crystal; symmetry; case; method; remark; average bond length change upon relaxation from the ideal cut [%]; maximum transverse internuclear separation d_max in the wire [Å]
moly disilicide; I4/mmm; free-standing [001] nanowire (d = 0.44 nm), 9 atoms per repeat, as Mo3Si6; r²SCAN; "partly reconstructed from the ideal cut; magnetic here, unlike the bulk, perhaps spuriously"; -0.5; 3.1
titanium monosilicide; Pnma; free-standing [010] nanowire (d = 0.85 nm), 14 atoms per repeat, as Ti7Si7; r²SCAN; magnetic here, unlike the bulk, perhaps spuriously; 0.0; 7.6
columbium; Im-3m; free-standing [111] nanowire (d = 0.99 nm), 12 atoms per repeat; r²SCAN; "the relaxation wasn't fully converged; magnetic here, unlike the bulk, perhaps spuriously"; -2.7; 7.7
rhodium aluminide; Pm-3m; free-standing [111] nanowire (d = 1.33 nm), 54 atoms per repeat, as Al27Rh27; r²SCAN; -; -0.9; 11.9
Ru; P63/mmc; free-standing 1.15 nm diameter [10-10] nanowire, 36 atoms per repeat; r²SCAN; magnetic here, unlike the bulk, perhaps spuriously; -1.5; 10.5
elemental tantalum; Im-3m; free-standing [110] nanowire (d = 1.33 nm), 36 atoms per repeat; r²SCAN; magnetic here, unlike the bulk, perhaps spuriously; -2.1; 12.0
copper dialuminide; I4/mcm; free-standing [110] nanowire (d = 1.48 nm), 102 atoms per repeat, as Al68Cu34; r²SCAN; -; -0.7; 14.2
copper; Fm-3m; free-standing [110] nanowire (d = 0.76 nm), 10 atoms per repeat; r²SCAN; -; -1.4; 6.4
WC; P-6m2; free-standing 0.61 nm diameter [0001] nanowire, 8 atoms per repeat, as W4C4; r²SCAN; "partly reconstructed from the ideal cut; magnetic here, unlike the bulk, perhaps spuriously"; 3.5; 4.1
elemental rhodium; Fm-3m; free-standing [110] nanowire (d = 0.96 nm), 14 atoms per repeat; r²SCAN; magnetic here, unlike the bulk, perhaps spuriously; -1.4; 7.9